Simulation summary

[HSE] Ca3FeO4 (Cm): computed smallest valence-to-conduction band separation at the same k-point = 3.16 eV
[GGA-PBEsol] Rb₄Mo₁₄N₂₁ (No. 174): G-modulus = 54 GPa, Young's modulus of elasticity = 146 GPa
[r²SCAN] NiRhP6 (C2/m): average volume per atom = 15.6 Å³ per atom
[optB86b-vdW] SrPbSeIF (No. 129): magnetic moment = 0.00 μ_B/atom
[r2SCAN+rVV10] Nb₄In₂C₃ (No. 164): calculated density = 8.09 g/cm3, energy above the lowest-energy combination of other phases = 5 meV/atom, crystal binding energy relative to isolated atoms = 6.73 eV atom⁻¹, N(E_F) = 0.28 per eV per atom
[r²SCAN] Th₄CN₃ (No. 166): average volume per atom = 17.8 Å³ per atom
[HSE] AlSb (F-43m): valence-band N_v*K* at the HSE06 level = 2.0, smallest principal hole effective mass (HSE06) = 0.38 mₑ, HSE06 hole effective mass along the heaviest direction = 0.38 mₑ, HSE06 minimum direct VB1–VB2 splitting near the VBM = 0.00 eV, assured HSE06 complexity factor for holes = 2.0, assured hole density-of-states effective mass (HSE06) = 0.61 mₑ
[r2SCAN+rVV10] GeSbO₃(AsO₄) (No. 4): splitting between the lowest and next conduction bands at the conduction band minimum = 2.55 eV, minimum splitting between the top two valence bands near the VBM = 0.00 eV, m_h* along the lightest direction = 3.69 mₑ, hole effective mass in the heaviest direction = 43.6 mₑ, energy separation between the VBM and the opposite-spin valence band edge = 0.00 eV, separation ΔE between the top valence band and the next lower band at the hole band edge = 0.29 eV